Computed values

Task: estimate the optB88-vdW//r²SCAN+rVV10 result for the reaction [C2H3O2]* + WF6 → F* + [C2H3O2]WF5 at a full inhibitor layer of acetic acid (bound by AcOH + NH2* → C2H3O2* + NH3; 4.3 per nm²), less one molecule per cell, on amorphous Si3N4 with surface densities of 4.3 NH2 and 4.3 NH per nm² (supercell area of 1.16 nm²) (remark: not checked against measurements; its edge-sharing tetrahedra may be unusually reactive; one patch of a glass that a learned potential made; the by-product is still bonded; the slab has a lower form).
Answer: relative energy of the intermediate still holding the byproduct (separated reactants = 0) -0.90 eV